Calculations on the (111) surface of MgF2 (magnesium fluoride) in No. 205 (terminated by 3 F over Mg4F2, from the bulk band edges) with DFT-HSE06 yield an electron affinity χ of 1.6 eV.
With DFT-HSE06, we obtain for the (010) surface of Ag(AsF6)F in No. 62 (terminated by 2 F over AgAsF3, from the bulk band edges) an electron affinity χ of 7.4 eV.
With DFT-HSE06, we obtain for the (010) surface of Ta2VF12 in No. 2 (terminated by a half-occupied layer of F over Ta, a half-occupied layer of F and V, from the bulk band edges) an electron affinity χ of 3.8 eV.
Calculations on the (001) surface of BaFe2(PO4)2 in No. 1 (terminated by a half-occupied layer of Ba over O, P and 3 O, from the bulk band edges) with r²SCAN+U yield an electron affinity χ of 0.5 eV.